non-crystalline Nb$_{28.57}$O$_{71.43}$, nickel at an interstitial site ($\mathrm{Ni_{i}}$), ⟨…⟩ over sites by hybrid DFT (HSE06) (remark: this method failed its lab check; a learned potential made the glass; the carrier often lies away from the defect) -> transition level above valence band (+1/0) 4.06 eV, transition level below conduction band (+1/0) 0.25 eV